Computed values

When an ordered monolayer of the amine C6H7N (R-NH2 → RNH2*, R = phenyl) on pristine (11̄02) face of the α polymorph of Al₂O₃ (areal density 4.11 nm⁻², 2-molecule supercell) is calculated with r2SCAN+rVV10 on rev-vdW-DF2 geometries (remark: this kind of calculation missed its lab check; such changes were mostly too negative), the change in work function on coating (the step in the vacuum level, with no band bending) is -1.77 eV.
When an ordered monolayer of the alcohol C18H38O (R-OH → RO* + H*, R = octadecyl, H* on a surface anion) on uncoated GaN(101̄0) substrate (areal density 3.04 nm⁻², 1-molecule supercell) is calculated with BEEF-vdW on rev-vdW-DF2 geometries (remark: this kind of calculation missed its lab check; such changes were mostly too negative), the change in work function on coating (the step in the vacuum level, with no band bending) is -0.07 eV.
We ran optB88-vdW on rev-vdW-DF2 geometries on an ordered monolayer of the amine C10H6F17N (R-NH2 → RNH2*, R = 1H,1H,2H,2H-perfluorodecyl) on bare Al(111) surface (areal density 2.42 nm⁻², 1-molecule supercell) (remark: this kind of calculation missed its lab check; such changes were mostly too negative; noisy by about 0.05 eV; a thicker slab binds a little more weakly) and found that its change in work function on coating is -1.18 eV.
When an ordered monolayer of the amine C6H7N (R-NH2 → RNH2*, R = phenyl) on bare β-Ga2O3(010) (2.91 molecules per nm², 2 per cell) is calculated with optB88-vdW on rev-vdW-DF2 geometries (remark: this kind of calculation missed its lab check; such changes were mostly too negative), the change in work function on coating (the step in the vacuum level, with no band bending) is -1.49 eV.
We ran BEEF-vdW on rev-vdW-DF2 geometries on an ordered monolayer of the phosphonic acid C10H6F17O3P (R-PO(OH)2 → RPO3H* + H*, R = 1H,1H,2H,2H-perfluorodecyl, H* on a surface anion) on bare rutile TiO2(110) (3.49 molecules per nm², 2 per cell) (remark: this kind of calculation missed its lab check; sensitive to the slab's thickness; such changes were mostly too negative) and found that its change in work function on coating (the step in the vacuum level, with no band bending) is 0.89 eV.
We ran optB88-vdW on rev-vdW-DF2 geometries on an ordered monolayer of the thiol C6HF5S (R-SH → RS* + ½ H2, R = pentafluorophenyl) on uncoated TiN(100) substrate (areal density 2.8 nm⁻², 1-molecule supercell) (remark: this kind of calculation missed its lab check; such changes were mostly too negative; noisy by about 0.05 eV) and found that its change in work function on coating is 1.91 eV.
We ran BEEF-vdW on rev-vdW-DF2 geometries on an ordered monolayer of the sulfonic acid C8H18O3S (R-SO3H → RSO3* + ½ H2, R = octyl) on bare Rh(111) surface (areal density 4.6 nm⁻², 2-molecule supercell) (remark: this kind of calculation missed its lab check; such changes were mostly too negative) and found that its change in work function on coating is -1.27 eV.
When an ordered monolayer of the phosphonic acid C8H19O3P (R-PO(OH)2 → RPO3H* + H*, R = octyl, H* on a surface anion) on clean rutile SnO₂ (110) surface (areal density 4.66 nm⁻², 2-molecule supercell) is calculated with BEEF-vdW on rev-vdW-DF2 geometries (remark: this kind of calculation missed its lab check; sensitive to the slab's thickness; such changes were mostly too negative; not every molecule is bonded to the surface; a proton has passed between the heads, so the equation gives their average form), the change in work function on coating (the step in the vacuum level, with no band bending) is -1.52 eV.
When an ordered monolayer of the sulfonic acid C6H6O3S (R-SO3H → RSO3* + ½ H2, R = phenyl) on bare Ag(111) surface (areal density 3.47 nm⁻², 1-molecule supercell) is calculated with BEEF-vdW on rev-vdW-DF2 geometries (remark: this kind of calculation missed its lab check; such changes were mostly too negative), the change in work function on coating is -0.90 eV.
We ran BEEF-vdW on rev-vdW-DF2 geometries on an ordered monolayer of the thiol C6HF5S (R-SH → RS* + ½ H2, R = pentafluorophenyl) on bare Ru(0001) (2.65 molecules per nm², 1 per cell) (remark: this kind of calculation missed its lab check; such changes were mostly too negative; a ring has leant over, and binds through its carbons) and found that its change in work function on coating is 0.53 eV.
We ran rev-vdW-DF2 on an ordered monolayer of the amine C4H11N (R-NH2 → RNH2*, R = butyl) on uncoated AlN(101̄0) substrate (areal density 2.59 nm⁻², 2-molecule supercell) (remark: this kind of calculation missed its lab check; such changes were mostly too negative; protons moved, so the layer isn't quite the equation's product) and found that its change in work function on coating (the step in the vacuum level, with no band bending) is -1.10 eV.
We ran BEEF-vdW on rev-vdW-DF2 geometries on an ordered monolayer of the phosphonic acid C7H9O3P (R-PO(OH)2 → RPO3H* + ½ H2, R = benzyl) on bare Ir(111) (4.49 molecules per nm², 2 per cell) (remark: this kind of calculation missed its lab check; such changes were mostly too negative) and found that its change in work function on coating is -2.02 eV.